PBEsol predicts that BeSiAs2 in Amm2 has an energy of formation of -0.13 eV per atom.

vdW-DF2 gives TaW2S6 (tantalum tungsten sulfide) in Cm, No. 8 (remark: doubtful: it includes the strain energy of another functional's geometry) an energy of formation of -0.89 eV per atom.

r²SCAN predicts that Ta2As2P in Cm has an energy of formation of -0.50 eV per atom.

r²SCAN predicts that MnFePtNi intermetallic in Imm2, No. 44 (remark: doubtful: it relaxed to a cell whose proportions differ from the given one's by over 8%) has an energy of formation of -0.25 eV per atom.

PBEsol gives BAl3P2As2 in Cmm2 an energy of formation of -0.28 eV per atom.

optB88-vdW gives Mg2Hg2Zn3CdS8 in Pm (remark: doubtful: it includes the strain energy of another functional's geometry) an energy of formation of -0.88 eV per atom.

PET-MAD-S 1.6 (machine-learned potential) gives BeAg2SnS4 (beryllium silver tin sulfide) in I-42m, No. 121 an energy of formation of -0.55 eV per atom.

LDA gives CsKO8BrCl in R3m an energy of formation of -0.80 eV per atom.

r2SCAN+SOC gives TiPt2Al intermetallic in Fm-3m, No. 225 an energy of formation of -0.97 eV per atom.

MS1 predicts that Pb4SeSTe2 in I-4, No. 82 (remark: doubtful: it includes the strain energy of another functional's geometry) has an energy of formation of -0.23 eV per atom.

PET-OMat-S (machine-learned potential) gives Pb5S2Se2Te in R3m an energy of formation of -0.52 eV per atom.

AM05 gives Zr4RuAu in P4/mmm (remark: doubtful: it includes the strain energy of another functional's geometry) an energy of formation of -0.41 eV per atom.

MACE-MPA-0 (machine-learned potential) predicts that UCo4Al intermetallic in F-43m, No. 216 has an energy of formation of -0.22 eV per atom.

SevenNet-l3i5 (machine-learned potential) predicts that Ag4Co3IrTe8 in R-3m has an energy of formation of -0.05 eV per atom.

SOGGA gives Ga6N3As2Sb in Cm, No. 8 (remark: doubtful: it includes the strain energy of another functional's geometry) an energy of formation of -0.13 eV per atom.

r²SCAN predicts that Ta3Pt2Ni intermetallic in P21/m, No. 11 has an energy of formation of -0.44 eV per atom.